Crystal; Space group; Case; Theory; Calculated band gap [eV]
ScAg8Zn2; -; (110) slab, about 8 Å thick (on the ordered crystal's own axes), with Cd for the outermost Ag; HSE06 hybrid DFT; 0.00
Hg2Zn3S2Te3; Imm2; (010) surface, 8.5 Å film; HSE06 hybrid DFT; 1.35